Computed values

non-crystalline InGaZnO₄, In atom (neighbours O at 2.05, 2.08, 2.14, 2.14 and 2.21 Å; nearest metal Ga at 2.93 Å), defect-free, quenched sample 4; HSE06 ΔSCF on r²SCAN geometries (remark: not checked against measurements; a learned potential made the glass); core-level In 3d binding-energy shift (relative to its element's mean in the defect-free film) -0.38 eV